{"formula": "diamond cubic elemental silicon", "case": "pair made of substitutional gold and an interstitial manganese atom, charge 0, spin 2, about Cs symmetry, nucleus: Si with 4 Si at 2.33 to 2.36 Å, 4.83 Å from the atom with the most spin, mean of 2 alike", "xc": "HSE06 hybrid DFT", "remark": "sensitive to the k-mesh", "net spin on the atom (in its Voronoi cell) [electrons]": 0.012, "net s spin on the atom (in its PAW sphere) [electrons]": 0.003, "net p spin on the atom (in its PAW sphere) [electrons]": 0.004, "net d spin on the atom (in its PAW sphere) [electrons]": 0.001}
{"formula": "hexagonal lanthanum(III) oxide", "case": "pair made of hafnium on the lanthanum site and interstitial oxygen, charge 0, spin 1/2, about Cs symmetry, nucleus: Hf with 5 O at 2.00 to 2.11 Å, part of the defect, 3.32 Å from the atom with the most spin", "xc": "r2SCAN on HSE06 geometries", "remark": "this charge is never the stable one", "net spin on the atom (in its Voronoi cell) [electrons]": 0.000}